orthorhombic KCuZnS2 (Cmme, no. 67)
functional: DFT (r2SCAN)
principal EFG component Vzz at the K site: 0.31 ×10²¹ V/m²
(Vxx − Vyy)/Vzz at the K site: 0.08
magnitude of e²qQ/h at the K site: 0.451 MHz
highest nuclear quadrupole resonance frequency of potassium: 0.226 MHz
principal EFG component Vzz at the Cu site: -11.4 ×10²¹ V/m²
(Vxx − Vyy)/Vzz at the Cu site: 0.34

hexagonal SmNiZn (P-62m, no. 189)
functional: DFT (r2SCAN)
principal EFG component Vzz at the Zn site: 1.82 ×10²¹ V/m²
(Vxx − Vyy)/Vzz at the Zn site: 0.82
magnitude of e²qQ/h at the Zn site: 5.37 MHz
highest nuclear quadrupole resonance frequency of zinc: 1.46 MHz

orthorhombic Ti2PdAl (Cmmm, no. 65)
functional: DFT (r2SCAN)
principal EFG component Vzz at the Ti site: 1.38 ×10²¹ V/m²
(Vxx − Vyy)/Vzz at the Ti site: 0.02
magnitude of e²qQ/h at the Ti site: 8.25 MHz
highest nuclear quadrupole resonance frequency of titanium: 1.77 MHz
principal EFG component Vzz at the Pd site: -3.78 ×10²¹ V/m²
(Vxx − Vyy)/Vzz at the Pd site: 0.60

rhombohedral TlNiP3O9 (R3, no. 146)
functional: r2SCAN+U
principal EFG component Vzz at the Tl site: -11.6 ×10²¹ V/m²
(Vxx − Vyy)/Vzz at the Tl site: 0.00
principal EFG component Vzz at the Ni site: 0.197 ×10²¹ V/m²
(Vxx − Vyy)/Vzz at the Ni site: 0.00
magnitude of e²qQ/h at the Ni site: 0.773 MHz
highest nuclear quadrupole resonance frequency of nickel: 0.387 MHz

CrCo2Pt3 (Cmmm)
functional: DFT (r2SCAN)
principal EFG component Vzz at the Cr site: 1.15 ×10²¹ V/m²
(Vxx − Vyy)/Vzz at the Cr site: 0.69
magnitude of e²qQ/h at the Cr site: 4.16 MHz
highest nuclear quadrupole resonance frequency of chromium: 2.24 MHz

PtCuAuIn (I-4m2)
functional: DFT (r2SCAN)
principal EFG component Vzz at the Cu site: -3.17 ×10²¹ V/m²
(Vxx − Vyy)/Vzz at the Cu site: 0.00
magnitude of e²qQ/h at the Cu site: 16.9 MHz
highest nuclear quadrupole resonance frequency of copper: 8.44 MHz
principal EFG component Vzz at the In site: -4.33 ×10²¹ V/m²
(Vxx − Vyy)/Vzz at the In site: 0.00

CsCeTeS (P-6m2)
functional: r2SCAN+rVV10
principal EFG component Vzz at the Te site: 2.23 ×10²¹ V/m²
(Vxx − Vyy)/Vzz at the Te site: 0.02
principal EFG component Vzz at the S site: -0.21 ×10²¹ V/m²
(Vxx − Vyy)/Vzz at the S site: 0.04
magnitude of e²qQ/h at the S site: 0.351 MHz
highest nuclear quadrupole resonance frequency of sulfur: 0.176 MHz

monoclinic C18H8Cl2CuI2N2O2 (P21/c, no. 14)
functional: r2SCAN+rVV10
principal EFG component Vzz at the N site: -5.31 ×10²¹ V/m²
(Vxx − Vyy)/Vzz at the N site: 0.02
magnitude of e²qQ/h at the N site: 2.63 MHz
highest nuclear quadrupole resonance frequency of nitrogen: 1.98 MHz
principal EFG component Vzz at the Cu site: 2.83 ×10²¹ V/m²
(Vxx − Vyy)/Vzz at the Cu site: 0.67